DFT results

amorphous HfF4, top Hf atom (originally bonded to 6 F) carrying 1 Me2amd (the surface has 1 F fewer; Me2amd = N,N'-dimethylacetamidinate), 1.39 nm² cell | r²SCAN+rVV10 (remark: one site of one small amorphous model) | Bader partial charge on the hafnium atom: 2.79 e | total ligand charge by Bader partitioning: -0.45 e | outward movement of the Hf atom: 0.09 Å | shortest hafnium–surface bond length: 2.11 Å | number of surface bonds retained by the Hf atom: 4
Cl-terminated m-HfO2(-111) (9.2 Cl nm⁻²), top Hf atom (originally bonded to 4 O and 3 Cl) carrying 1 H (the surface has 1 Cl fewer), 1.31 nm² cell | r²SCAN+rVV10 (remark: includes the strain of a crowded layer) | Bader partial charge on the hafnium atom: 2.63 e | outward movement of the Hf atom: -0.04 Å | shortest hafnium–surface bond length: 2.06 Å | number of surface bonds retained by the Hf atom: 7
fluorinated (-111)-oriented slab of monoclinic HfO2 with 18.3 × 10¹⁴ fluorine atoms per cm², top Hf atom (originally bonded to already come out onto the surface, 6.3 Å from its site, and has 6 F) carrying 3 hfac (the surface has 3 F fewer), in a rebuilt form of the surface, 1.31 nm² cell | r²SCAN+rVV10 (remark: crowded by its periodic images; the surface has many rebuilt forms, and lower ones may exist; the surface is metastable, as it has a lower form) | Bader partial charge on the hafnium atom: 2.87 e | total ligand charge by Bader partitioning: -2.05 e | outward movement of the Hf atom: 0.09 Å | shortest hafnium–surface bond length: 2.20 Å | number of surface bonds retained by the Hf atom: 3
hafnium substituting for tungsten next to one hydrogen adatom in free-standing monolayer 2H-WSe2 | HSE06 (remark: the same atoms are lower as another defect; such sites, shapes and spins missed their lab check) | Hf Bader charge, charge state -1: 1.81 e | minimum H–Se distance for defect charge -1: 1.62 Å | H Bader charge, charge state -1: -0.08 e
sapphire (Al2O3), Hf dopant on an Al site (Hf(Al)) | r2SCAN (remark: may be far off, from a poor partition) | Bader charge of the Hf atom in charge state +1: 2.69 e | Bader charge of the Hf atom in charge state 0: 2.14 e | Bader charge of the Hf atom in charge state -1: 1.54 e | Bader charge of the Hf atom in charge state -2: 1.14 e
HfF4(100), top Hf atom (originally bonded to 6 F) carrying 4 C2H5 (the surface has 4 F fewer), 1.52 nm² cell | r²SCAN+rVV10 | Bader partial charge on the hafnium atom: 2.35 e | total ligand charge by Bader partitioning: -2.07 e | outward movement of the Hf atom: 1.61 Å | shortest hafnium–surface bond length: 2.20 Å | number of surface bonds retained by the Hf atom: 2
Al2MgO4 spinel, Hf dopant on a Mg site (Hf(Mg)) | r2SCAN | Bader charge of the Hf atom in charge state +2: 2.63 e | Bader charge of the Hf atom in charge state +1: 2.14 e | Bader charge of the Hf atom in charge state 0: 1.61 e
zincblende GeSi, Hf dopant on a Si site (Hf(Si)) | r2SCAN | Bader charge of the Hf atom in charge state +1: 1.58 e | Bader charge of the Hf atom in charge state 0: 1.52 e
amorphous HfOF2, top Hf atom (originally bonded to 6 F) carrying 1 CH3 (the surface has 1 F fewer), 1.39 nm² cell | r²SCAN+rVV10 (remark: one site of one small amorphous model) | Bader partial charge on the hafnium atom: 2.77 e | total ligand charge by Bader partitioning: -0.49 e | outward movement of the Hf atom: -0.03 Å | shortest hafnium–surface bond length: 2.01 Å | number of surface bonds retained by the Hf atom: 5